Computed values

the reaction cyclo[CCH(O)CH2CH2CCHCH2CH]* → CCHCH2CHCCH2CH2CHO* on Ru(0001) by harmonic transition-state theory on RPBE//rev-vdW-DF2 => log10 of the rate constant of the forward reaction in s⁻¹ at 200 °C 8.9, log10 of the rate constant of the forward reaction in s⁻¹ at 300 °C 9.7, log10 of the rate constant of the forward reaction in s⁻¹ at 400 °C 10.3, 300 °C reverse rate constant, log10(k/s⁻¹) 3.6
isolated neutral S–Ru atom pair, lowest electronic state found, spin-unrestricted by scalar-relativistic LDA (remark: unlike r2SCAN's) => 2M_S at R = 1.2 Å 0.00, 2M_S at R = 1.6 Å 0.00
reaction of [SiF(OH)3] with H2O in water to give [SiF(OH)4]⁻ and H⁺ by ωB97M-V/SMD//B3LYP-D4 with 12 explicit outer waters plus a DLPNO-CCSD(T) correction found without them (remark: the same calculation in ωB97M-V/SMD missed its lab check; the method's mean absolute error on like measurements is 1.9 log units) => −log₁₀ Ka (T = 25 °C) 8.8
amorphous In-Ga-Zn-O (In:Ga:Zn = 2:1:2), Zn atom (bonded to 4 O at 1.90 to 2.33 Å), defect-free, quenched sample 4 by HSE06 on r2SCAN geometries (remark: such values missed their lab check; a learned potential made the glass) => ⁶⁷Zn quadrupolar coupling constant C_Q 30.9 MHz
YMoC2 [Pnma], r2SCAN structure, axes b < a < c by GGA-PBEsol => Sharvin conductance per unit area through the (111) plane 0.402 ×10¹⁵ S/m²
c-silicon, Cl_i center, charge +1, C2 symmetry, atom: the defect's Cl, with 2 Si as neighbours by PBEsol at r2SCAN's lattice (remark: further local modes may be missing) => highest local vibrational mode (LVM) frequency with only this atom allowed to move (64-site supercell, single-k-point sampling) 378 cm⁻¹
gas-phase dissociative electron attachment e⁻ + ZnEtI → ZnEt⁻ + I by r2SCAN-D4//ωB97X-D3(BJ) (remark: not checked against measurements) => reaction threshold energy from thermochemistry at 0 K 2.73 eV
La-doped zinc-blende GaN (16.7% of cations replaced), stress-free, one quasi-random Ga40La8N48 cell by r2SCAN+rVV10 (remark: not checked against measurements) => a lattice parameter 4.660 Å
wurtzite ZnO with Be on 8.33% of the cation sites, stress-free, one quasi-random Zn44Be4O48 cell by r2SCAN+rVV10 => mean Bader charge on Zn atoms 1.29 e, mean Bader charge on Be atoms 1.76 e, mean Bader charge on O atoms -1.33 e
the aqueous cleavage of the Ge-O bond of Ge(OH)3-OSiH3 (a cluster model of SiGe's oxide) by H3PO4, 3 further explicit waters, etchant at 1 mol/L, associative path by ωB97M-V/C-PCM//B3LYP-D4 (remark: this method missed its lab check) => ΔG of the reactant complex vs. separated reactants (25 °C) 15.2 kJ/mol, ΔG_TS1 relative to the sum of the isolated reactants (Ge–O bond making, T = 25 °C) 18.5 kJ/mol, free energy of intermediate 1 (adduct) at 25 °C with respect to the separated reactants 2.2 kJ/mol, ΔG‡(TS2, H transfer) measured from the separated reactants at 25 °C 39.1 kJ/mol, relative Gibbs energy of the adduct INT2 (25 °C, separated reactants as zero) 30.1 kJ/mol, ΔG of the product complex vs. separated reactants (25 °C) 20.7 kJ/mol
the gas-phase reaction Pb(OtBu)2 → Pb(OtBu) + OtBu by r2SCAN-D4//PBE0-D3(BJ) (remark: not checked against measurements) => bond strength as the dissociation enthalpy at T = 298 K 263.4 kJ/mol
Mo (molybdenum) [Im-3m], substitutional Sb on the Mo site at the 1/2⟨111⟩ 71° mixed dislocation, Burgers vector 1/2⟨111⟩, line along ⟨111⟩, glide plane (110), one defect per 8.1 Å of line by GGA-PBEsol => shortest interatomic distance to Sb in the bulk crystal 2.76 Å, Löwdin charge of Sb in the bulk 0.04 e